Simulation summary

NaGdCoWO₆ (#4) by HSE => magnitude of the largest Gd magnetic moment within atomic spheres 6.87 μ_B, magnitude of the largest Co magnetic moment within atomic spheres 2.62 μ_B